Simulation summary

When silicon incorporated on the tellurium sublattice in cubic zinc telluride (ZnTe) [F-43m] is calculated with r²SCAN+rVV10, the Bader charge of the Si atom in charge state -1 is -0.23 e and the Bader charge of the Si atom in charge state -2 is -0.21 e.

We ran ωB97M-V//ωB97X-D3(BJ) on the gas-phase dissociative ionization e⁻ + InMe2(OiPr) → InMe2⁺ + OiPr + 2 e⁻ (remark: not checked against measurements) and found that its thermochemical threshold at 0 K is 9.27 eV.